crystal, space group, system, method, remark, E_form [eV]
SnPtS2Se2, "P3m1, no. 156", "neutral Se_Pt center, 24-atom cell, from the pure elements", r²SCAN+D3(BJ), -, 2.14
Cu3NbSe2S2, "Cmm2, no. 35", "neutral V_Cu center (site 2 of 2), 32-atom cell, from the pure elements", SCAN, doubtful: it includes the strain energy of another functional's geometry, 1.15
HfSi5N8, "I-4, no. 82", "neutral V_N center (next to 2 Si), 28-atom cell, from the pure elements", DFT-PBEsol, -, 3.08
LaGaO3, "Imma, no. 74", "neutral V_La center, 30-atom cell, from the pure elements", DFT-PBEsol, -, 12.77
In2SeS, "P-3m1, no. 164", "neutral In_S center, under -1.5% of biaxial strain in the (0001) plane, 32-atom cell, from the pure elements", DFT (LDA), doubtful: it includes the strain energy of another functional's geometry, 3.04
W3GeSi5, "Fmm2, no. 42", "neutral V_W center (next to 1 Ge and 9 Si), 27-atom cell, from the pure elements", DFT-PBEsol, -, 3.19
BiSbSeTe2, -, "neutral Bi_Se center in a sheet, 20-atom cell, from the pure elements", DFT-PBEsol, -, 1.92
Ta2NbAl9, "C2/m, no. 12", "neutral V_Ta center, 36-atom cell, from the pure elements", DFT-PBE, doubtful: it includes the strain energy of another functional's geometry, 1.77
Si5C3, Pm, "neutral C vacancy (site 2 of 3), 32-atom cell, Si-rich", PET-OMAD-S (machine-learned potential), -, 0.07
Hf2Ti2CN3, Pmm2, "neutral Hf vacancy (site 1 of 2), 32-atom cell, from the pure elements", DFT-PBE, -, 4.43
rhombohedral Ca3SiO5, -, "neutral V_O center (site 5 of 9), 27-atom cell, from the pure elements", DFT-PBEsol, -, 5.76
TiTa2NbAl12, "Pmmm, no. 47", "neutral Nb_Al center (site 5 of 6), 32-atom cell, from the pure elements", DFT-PBE, -, 0.90
Ni4GeSi3, "Pm, no. 6", "neutral C_i center, 32-atom cell, from the pure elements", r²SCAN+rVV10, doubtful: it includes the strain energy of another functional's geometry, 2.66
ScInAl2N4, "P2/m, no. 10", "neutral Sc_Al center (site 1 of 2), 32-atom cell, from the pure elements", PET-OMAD-S (machine-learned potential), -, -1.23
GaAlP2, "R3m, no. 160", "neutral Ga_Al center, 28-atom cell, from the pure elements", r²SCAN+rVV10, -, 0.13
W2MoGe2Si4, "Fmm2, no. 42", "neutral Ge_Si center (next to 1 Ge, 3 Mo, 4 Si and 2 W), 27-atom cell, from the pure elements", DFT-PBEsol, -, 0.61
Ru4Ge3Si, "R3, no. 146", "neutral Ru_Si center, 32-atom cell, from the pure elements", SCAN, doubtful: it includes the strain energy of another functional's geometry, 3.00
YSc2In2N5, R3m, "neutral Y-on-In antisite (site 1 of 2), 30-atom cell, from the pure elements", DFT (r2SCAN), -, -3.92
Pt2SSe3, "P-3m1, no. 164", "neutral V_Se center (site 2 of 3), 36-atom cell, from the pure elements", PBE+D3(BJ), -, 1.84
Ti3IrSi4, Pm, "neutral Si-on-Ir antisite, 32-atom cell, from the pure elements", DFT (r2SCAN), -, 2.74
Hf3ZrO8, "Pmm2, no. 25", "neutral V_O center (site 6 of 6), 24-atom cell, from the pure elements", DFT-PBE, -, 5.83
YCo3B2, "P6/mmm, no. 191", "neutral V_Y center, 36-atom cell, from the pure elements", SCAN, doubtful: it includes the strain energy of another functional's geometry, 4.39
ScAlN2, "R3m, no. 160", "neutral Al_i center, 28-atom cell, from the pure elements", DFT-PBEsol, doubtful: it includes the strain energy of another functional's geometry, 3.09
MnSe, P-3m1, "neutral O interstitial, 36-atom cell, Se-rich", DFT-PBEsol, -, -0.35
TiTaAl2, "C2/m, no. 12", "neutral Ta_Al center (next to 4 Al, 4 Ta and 4 Ti), 36-atom cell, from the pure elements", PET-OMat-S (machine-learned potential), -, 0.76
Al4PAs2Sb, "R3m, no. 160", "neutral Al_Sb center, 32-atom cell, from the pure elements", MS2, doubtful: it includes the strain energy of another functional's geometry, 1.76
Hg2Zn3S2Se3, Cm, "neutral Se vacancy (next to 1 Hg and 3 Zn), 30-atom cell, from the pure elements", DFT (r2SCAN), doubtful: it includes the strain energy of another functional's geometry, 2.17
Janus PtSSe, "P3m1, no. 156", "neutral S_Se center, 27-atom cell, from the pure elements", PET-MAD-S 1.6 (machine-learned potential), doubtful: it includes the strain energy of another functional's geometry, -0.13
nisbite (NiSb2), -, "neutral V_Sb center, 24-atom cell, Ni-rich", SevenNet-0 (machine-learned potential), -, 1.02
Ge3Si2C, "P3m1, no. 156", "neutral V_C center, 24-atom cell, from the pure elements", rSCAN, doubtful: it includes the strain energy of another functional's geometry, -1.38
P, "Cmce, no. 64", "neutral V_P center, 48-atom cell, from the pure elements", CHGNet 0.3.0 (machine-learned potential), doubtful: it includes the strain energy of another functional's geometry, 0.25
HfTiTe4, "P-3m1, no. 164", "neutral H_i center, 24-atom cell, from the pure elements", DFT (LDA), doubtful: it includes the strain energy of another functional's geometry, 0.27